Simulation summary

We ran HISS on a Si vacancy near the interface between SiO<sub>2</sub> and relaxed Si<sub>0.75</sub>Ge<sub>0.25</sub>(001) (d<sub>int</sub> = 7.9 Å in Si<sub>0.75</sub>Ge<sub>0.25</sub> (interface #1), 1NN shell: 1 Ge, 3 Si) (remark: one site in one model; the same calculation in HSE06 missed its lab check) and found that its effective electron correlation energy, U_eff, of the defect in charge state +1 is 0.48 eV.
We ran r²SCAN+rVV10 on rescaled rev-vdW-DF2 geometries on S in place of one Si atom 2.3 Å below the Mo/Si-terminated tetragonal MoSi2(110) surface (remark: the same calculation in rev-vdW-DF2 missed its lab check on pure metals) and found that its substitutional formation energy E<sub>f</sub> (μ_S from gaseous H<sub>2</sub>S minus H<sub>2</sub>, μ_Si from bulk solid Si) is 1.10 eV and its energy of segregation from the corresponding site 4.5 Å deep to this site (negative if favorable) is -0.25 eV.
We ran r²SCAN+rVV10 on the reaction Si-C + CH3OH → Si-OCH3 + H-C of one molecule with one Si-C bond in a-SiOCN containing 11 at.% H (Si<sub>40</sub>O<sub>40</sub>N<sub>18</sub>C<sub>10</sub>H<sub>14</sub> cell) (representative scissile bond of 1.84 Å, attacked Si center bearing 1 O and 3 C, departing C bearing 2 H and 2 Si, angled 105°, 109° and 114° from that bond) (remark: barely checked against measurements; the glass is a bond-switching model; probably about 0.2 eV too low, to judge by coupled cluster on molecules) and found that its transition-state energy relative to the gas-phase molecule and pristine glass is 2.64 eV and its reaction barrier measured from the molecule's most stable state beside the bond is 3.45 eV.
We ran harmonic transition-state theory on optB88-vdW//rev-vdW-DF2 on Si<sub>2</sub>Cl<sub>6</sub>* → 2 SiCl<sub>3</sub>* on Si-terminated NbSi<sub>2</sub>(10-12) with 3.9 nm⁻² of preadsorbed Si (simulation cell of 1.53 nm² in the surface plane) (remark: the same calculation in rev-vdW-DF2 missed its lab check on clean surfaces' barriers; the search may have missed a lower arrangement of the layer; DFT didn't follow the whole path) and found that its log10 of the forward rate constant in s⁻¹ at 200 °C is 8.0, its log10 of the forward rate constant in s⁻¹ at 300 °C is 8.7, its log10 of the forward rate constant in s⁻¹ at 400 °C is 9.2 and its log10 of the reaction probability per gas-surface collision at 300 °C is -2.1.
We ran r2SCAN meta-GGA on an O vacancy plus H close to the interface between Al<sub>2</sub>O<sub>3</sub> and the (0001) face of GaN (4.8 Å from the Ga-face GaN (0001) interface (interface 1) into the amorphous Al<sub>2</sub>O<sub>3</sub>) (remark: one site in one model; not checked against measurements) and found that its E<sub>b</sub>(H) at constant q = +1 (vs. free H atom, E<sub>b</sub> > 0 means bound) is 3.72 eV, its E<sub>b</sub>(H) at constant q = 0 (vs. free H atom, E<sub>b</sub> > 0 means bound) is 1.54 eV and its energy released on binding a free H atom with the Fermi level at the bottom of the GaN conduction band is 2.49 eV.
When a defect pair of a silicon substitutional on hafnium and a magnesium substitutional on hafnium in HfZrO<sub>4</sub> (Pc) (polar orthorhombic phase, Hf and Zr in alternate (001) planes, charge -2, atom: Mg with 7 O at 2.03 to 2.46 Å, part of the defect) is calculated with HSE06 ΔSCF on r²SCAN geometries (remark: such values missed their lab check, which had only other elements; the frozen core may make Mg's shifts 10 to 20% too large), the Mg 2p binding energy minus that of magnesium substituting for hafnium in charge state -2 is 0.20 eV.
We ran LAK on r²SCAN geometries on an O atom (neighbours Ga at 1.92 Å (which has 4 O), Ga at 2.02 Å (4 O), In at 2.32 Å (6 O), In at 2.41 Å (7 O); 2.63 Å from the defect) at an O vacancy with one H 4.4 Å away (charge +1; as H on metal; the missing O was bonded to 1 In and 2 Ga; the metals nearest to the vacant site are Ga at 2.1 Å, Ga at 2.5 Å, In at 2.7 Å, In at 3.1 Å and Ga at 3.2 Å) in amorphous In-Ga oxide (In:Ga = 2:1) (remark: such values missed their lab check; a learned potential made the glass; the sign means little, as η is near 1) and found that its C_Q(¹⁷O) is 2.69 MHz and its quadrupolar asymmetry is 0.81.
We ran r2SCAN meta-GGA on a defect pair of an oxygen substitutional on sulfur and a fluorine substitutional on sulfur in 2H-MoS<sub>2</sub> (2H polytype, at the measured lattice, charge +1, C3v symmetry, local vibrational mode: the 2nd highest of 3, 2-fold degenerate) and found that its fraction of the mode's kinetic energy localized on the defect's O atom is 0.88, its kinetic energy fraction of the mode localised on the largest contributor of the 3 Mo neighbours at 2.04 Å from the defect O is 0.04, its 2nd largest fractional contribution to the mode kinetic energy among the 3 Mo neighbours 2.04 Å away from the O of the defect is 0.04 and its mode KE fraction on one Mo at 2.04 Å from defect O (3rd highest of 3 values) is 0.04.
We ran r2SCAN meta-GGA on an O atom (bonded to 1 In and 3 Zn at 2.00 to 2.12 Å) in In-Ga-Zn oxide (amorphous, 1:1:4 metal atomic ratio) (pristine, quenched model 5) (remark: such values missed their lab check; a learned potential made the glass) and found that its C_Q(¹⁷O) is 3.75 MHz and its quadrupolar asymmetry is 0.23.
When an O atom (in Cl2OV; bonded to V; accepting an H bond from O) of the adsorbed product of the step O-H* + VOCl3 → O-VOCl2* + HCl on hydroxylated α-Al2O3(0001), with 15.3 bridging OH per nm² (coverage 0.73 per nm²) is calculated with r²SCAN ΔSCF on r²SCAN+rVV10 geometries (remark: its lab check passed, but had no case like this; the product may have lower forms), the O 1s BE shift from the substrate line (initial-state part only) is 1.86 eV.
When the band of the antisymmetric Si-C stretch of CH3 bonded to Si (mixed with the rock of CH3 bonded to Si; 2 modes per cell) at the reacting site before the step SiMe3* → SiMe2* + Me* (earlier: SiMe3(NMe2) dissociates at its bond to NMe2) on clean (111) surface of iridium (lateral cell size 1.0 nm²) is calculated with DFT (PBEsol) (remark: such values missed their lab check in r2SCAN+rVV10), the mean harmonic wavenumber weighted by IR intensity is 641 cm-1.
We ran B3LYP-D4/C-PCM on the second transition state in the aqueous cleavage of the B-O bond of B(OH)2-OSi(OH)3 (a cluster model of borosilicate glass) by HF2⁻ (1 further explicit water, etchant at 1 mol/L, associative path; at this point: B-O breaks and H transfer) and found that its B-O bond distance (bond to the leaving group) is 1.990 angstrom and its magnitude of the imaginary wavenumber is 235 cm-1.
When a defect pair of a scandium substitutional on silicon and a fluorine substitutional on carbon in 4H-SiC (4H polytype, charge -1, spin 1/2, on the hexagonal site of Si and the quasi-cubic site of C, about Cs symmetry, nucleus: C with 4 Si at 1.88 to 1.89 Å, 6.36 Å from the atom with the most spin, mean of 2 alike) is calculated with PBEsol on HSE06 geometries, the ¹³C Fermi contact term a is 16.1 MHz, the axial component b of the carbon-13 hyperfine tensor (A∥ = a + 2b) is 0.85 MHz and the Voronoi spin population of the atom is 0.012 electrons.
When gaseous InMe(dmae) (name: (2-dimethylaminoethoxo)(methyl)indium) is calculated with G0W0@ωB97X-D3(BJ)//ωB97X-D3(BJ) (remark: not checked against measurements), the binding energy of occupied level 25 counted down from the HOMO, degenerate levels counted once is 23.5 eV, the binding energy of occupied level 26 counted down from the HOMO, degenerate levels counted once is 23.8 eV, the binding energy of occupied level 27 counted down from the HOMO, degenerate levels counted once is 23.9 eV, the binding energy of occupied level 28 counted down from the HOMO, degenerate levels counted once is 28.8 eV and the binding energy of occupied level 29 counted down from the HOMO, degenerate levels counted once is 29.6 eV.
When an O atom (bonded to 2 Zr at 1.96 to 2.11 Å with an angle of 120°; 1.4 Å from the defect's centre; 4.3 Å into the amorphous ZrO2 from the electrode's outer plane) at an O vacancy (4.1 Å into the amorphous ZrO2 from the electrode's outer plane) in a stack of amorphous ZrO2 between TiN(001) electrodes with 5.2 more O per nm² is calculated with PBEsol ΔSCF on r²SCAN geometries (remark: atoms' shifts narrowly missed their lab check; one small model of the interface; includes a wider rearrangement of the stack; atoms move off their sites; a lower structure may be missing; the shift's zero is unsure by a few tenths of an eV), the ΔBE(O 1s) vs. the defect-free a-ZrO<sub>2</sub> average at 3–5.5 Å from the metal is 0.14 eV, the O 1s ΔBE, initial-state part (ref. mean line 3–5.5 Å from the metal in defect-free a-ZrO<sub>2</sub>) is 0.28 eV and the final-state component of the O 1s CLS vs. the mean line in defect-free a-ZrO<sub>2</sub> at 3–5.5 Å from the metal is -0.14 eV.
We ran HSE06 ΔSCF on an O atom (bonded to 1 Al at 1.77 Å, 1 Ga at 1.88 Å and 1 Zn at 1.99 Å; bonded to the added Al; 1.5 Å into the amorphous InGa3Zn2O8 from the interface) at Al on Ga's site (charge 0; 2.1 Å into the amorphous InGa3Zn2O8 from the interface) in a stack of amorphous Al2O3 on amorphous InGa3Zn2O8 (remark: atoms' shifts narrowly missed their lab check; one small model of the interface) and found that its E<sub>B</sub>(O 1s, with defect) − E<sub>B</sub>(O 1s, same atom without defect) is 0.02 eV.
When the reaction Al(CH3)2* → AlCH3* + CH3* (decomposition of an adsorbed fragment; the group's CH3 moves to a surface In atom that is bonded to its site, and its Al atom bonds to a surface As atom that is two bonds from its site) at two bonded surface atoms (In-CH3 and As-Al(CH3)2) on otherwise adsorbate-free InAs(110) surface (1.57 nm² slab cell) is calculated with rev-vdW-DF2//r²SCAN+rVV10 (remark: r2SCAN+rVV10 missed its lab check on barriers; the surface rearranged as it relaxed), the activation barrier relative to the start of the reaction pathway is 0.86 eV and the reverse barrier is 0.30 eV.
We ran DD-r²SCAN on a defect pair of a silicon substitutional on lanthanum and a hafnium substitutional on lanthanum in hexagonal La<sub>2</sub>O<sub>3</sub> (most stable geometry for each charge state) (remark: not checked against measurements) and found that its lowest diagonal component of the elastic dipole tensor in its principal axes, for charge state +2 and a Fermi level at the valence band edge (positive if it swells the crystal) is -23.7 eV, its middle of the three eigenvalues of the elastic dipole P, charge state q = +2, Fermi level pinned at the VBM, P > 0 for expansion is -19.1 eV and its largest principal value of the elastic dipole tensor in charge state +2 with the Fermi level at the VBM (positive for lattice expansion) is 2.6 eV.
When F/1T-ZrS<sub>2</sub> monolayer (single adatom) is calculated with r²SCAN+rVV10 (remark: may depend on the cell and k-mesh), the minimum adatom–Zr distance at the TS of the lowest-barrier hop is 2.01 angstrom, the height h at the TS of the most favorable hop, above the top atom of the clean surface is 0.71 angstrom, the Bader charge at the transition state of the lowest-barrier hop is -0.72 e and the absolute Hirshfeld spin moment of the adatom at the saddle point of the easiest hop is 0.03 μB.
We ran r2SCAN meta-GGA on Mo Σ7 (321)[-111] symmetric tilt GB (bcc) containing In (solute swapped for a Mo atom 2.0 Å from the plane of the boundary, one per 0.93 nm² of boundary area) (remark: this method missed its lab check) and found that its energy of the segregated solute minus that of the solute on a substitutional site in bulk Mo is -0.29 eV.
We ran DFT (PBEsol) on a B1-MgO/B1-ZnO (110) superlattice (3 and 1 cation planes in turn, stress-free, space group Pmmm, pseudocubic axes a ≤ b, single domain at 0 K and fixed strain) (remark: not checked against measurements; r2SCAN+rVV10 misses the rise in permittivity seen in real (Be,Mg)O films) and found that its finite-field dielectric constant along the stacking direction between ±1 MV/cm is 12.3, its P(1 MV/cm) − P(0) normal to the layers is 1.00 μC/cm² and its W<sub>st</sub> (1 MV/cm, E ⊥ layers) is 0.50 J/cm³.
When rock salt AlN with Be on 12.5% of the cation sites and Sn on 12.5% of the cation sites (stress-free, one quasi-random Al36Be6Sn6N48 cell) is calculated with r2SCAN meta-GGA (remark: the same calculation in r2SCAN+rVV10 missed its lab check), the energy relative to the wurtzite-type (B4) structure is 421.5 meV per formula unit.
When the reaction Al(iPr-amd)(C2H5)2* → Al(C2H5)2* + iPr-amd* on Al/Cu-terminated θ-CuAl2(101) (iPr-amd: N,N'-diisopropylacetamidinate) is calculated with r²SCAN+rVV10//rev-vdW-DF2 (remark: this method puts whole depositions too far uphill), the reaction energy E<sub>rxn</sub>, non-interacting separate adsorbates is -0.14 eV.
We ran PBEsol ΔSCF on r²SCAN+rVV10 geometries on an N atom (in C4H10N; bonded to 2 C, and to Ge of the surface) of the adsorbed product of the step SiH2(NEt2)2 → SiH2(NEt2)* + NEt2* on clean Ge(100)-p(2×2) with buckled dimers (surface concentration Γ = 0.78 nm⁻²) (remark: its lab check passed, but had no case like this; the product may have lower forms) and found that its N 1s binding energy (referenced to the vacuum level of the adsorbate-free surface, calibrated to one measured line) is 402.58 eV.